Computed values

r2SCAN with HSE06 band edges predicts that a fluorine atom occupying a selenium lattice site in Cu2Ga2Se3S (C2) (on the 2a site, fractional coordinates 0, 0.74, 0) has a transition level above valence band (+1/-1) of 1.10 eV and a transition level below conduction band (+1/-1) of 0.44 eV.